HSE06 predicts that CuSnO3 (space group Pnma) has a net magnetic moment μ of 0.2 μB/atom.